{"compound": "diamond cubic Si", "space_group": "Fd3̄m", "system": "Au at an interstitial site (Auᵢ), charge 0, spin 1/2, about Td symmetry, nucleus: Si with 4 Si at 2.35 to 2.44 Å and 1 Au at 2.77 Å, 2.77 Å from the atom with the most spin, mean of 6 alike", "method": "DD-PBE0 on HSE06 geometries", "remark": "this charge is never the stable one; probably depends on the cell's size; the isotropic part lacks core polarization", "isotropic hyperfine constant a(²⁹Si) [MHz]": -22.4, "²⁹Si anisotropic HFCC A_aniso (A∥ = A_iso + 2A_aniso) [MHz]": 0.19}